First-principles data

Hf(NMe2)4 adsorbed on fluorinated bixbyite In2O3(111), with 10.1 F per nm² (coverage 0.56 per nm², intact) was studied in r2SCAN+rVV10 (remark: the gap nearly closes, so it's sensitive to the cell and method; one of several forms of this termination; a bond of the surface opens), where its surface deformation energy equals 2.16 eV, its adsorbate preparation energy equals 2.15 eV, its interaction energy of adsorbate and substrate frozen in their adsorbed geometries equals -7.58 eV and its nonlocal vdW term of the adsorption energy equals -0.95 eV. Within r2SCAN+rVV10, B2H6 on the rutile SnO2 (110) surface, bare (coverage 0.78 per nm², intact) (remark: at best metastable, as a reacted form is lower in r2SCAN+rVV10) is found to have a surface deformation energy of 0.08 eV, an adsorbate preparation energy of 0.04 eV, an interaction energy of adsorbate and substrate frozen in their adsorbed geometries of -0.97 eV and a nonlocal vdW term of the adsorption energy of -0.26 eV. CO2 adsorbed on GaN(0001) with OH on 3/4 of the top Ga atoms and H2O on the remaining 1/4 (coverage 0.95 per nm², intact) was studied in r2SCAN+rVV10 (remark: the slab has an unscreened polarization field; the surface is metastable, as it has a lower form; at best metastable, as a reacted form is lower in r2SCAN+rVV10), where its surface deformation energy equals 0.02 eV, its adsorbate preparation energy equals 0.01 eV, its interaction energy of adsorbate and substrate frozen in their adsorbed geometries equals -0.34 eV, its nonlocal vdW term of the adsorption energy equals -0.13 eV, its change in zero-point energy upon adsorption equals 0.02 eV and its top harmonic vibrational wavenumber of the adsorbate equals 2411 cm-1. Mo(C6H6)2 on an otherwise clean Mo(110) surface (coverage 0.89 per nm², intact) was studied in r2SCAN+rVV10 (remark: partly dissociated, with a bond stretched by over 18%), where its surface deformation energy equals 0.69 eV, its adsorbate preparation energy equals 10.39 eV and its interaction energy of adsorbate and substrate frozen in their adsorbed geometries equals -15.68 eV. Within r2SCAN+rVV10, SiH2I2 on an otherwise clean Al(111) surface (coverage 0.91 per nm², intact) is found to have a surface deformation energy of 0.14 eV, an adsorbate preparation energy of 2.93 eV, an interaction energy of adsorbate and substrate frozen in their adsorbed geometries of -4.45 eV, a nonlocal vdW term of the adsorption energy of -0.40 eV, a change in zero-point energy upon adsorption of -0.02 eV and a top harmonic vibrational wavenumber of the adsorbate of 2210 cm-1. SiMe2(NMe2)2 adsorbed on fluorinated bixbyite Y2O3(111), with 3.1 bridging F per nm² (coverage 0.52 per nm², intact) was studied in r2SCAN+rVV10, where its surface deformation energy equals 0.18 eV, its adsorbate preparation energy equals 0.57 eV, its interaction energy of adsorbate and substrate frozen in their adsorbed geometries equals -2.11 eV and its nonlocal vdW term of the adsorption energy equals -0.69 eV. BCl3 adsorbed on InP(100)-(2×2), ending in P dimers with one H each (coverage 0.72 per nm², intact) was studied in r2SCAN+rVV10, where its surface deformation energy equals 0.26 eV, its adsorbate preparation energy equals 1.29 eV, its interaction energy of adsorbate and substrate frozen in their adsorbed geometries equals -2.67 eV, its nonlocal vdW term of the adsorption energy equals -0.32 eV, its change in zero-point energy upon adsorption equals 0.00 eV and its top harmonic vibrational wavenumber of the adsorbate equals 738 cm-1. Within r2SCAN+rVV10, SiH2I2 adsorbed on low-cristobalite SiO2(101) with a surface F density of 4.9 nm⁻² (coverage 0.61 per nm², intact) is found to have a surface deformation energy of 0.01 eV, an adsorbate preparation energy of 0.00 eV, an interaction energy of adsorbate and substrate frozen in their adsorbed geometries of -0.47 eV, a nonlocal vdW term of the adsorption energy of -0.31 eV, a change in zero-point energy upon adsorption of 0.01 eV and a top harmonic vibrational wavenumber of the adsorbate of 2276 cm-1.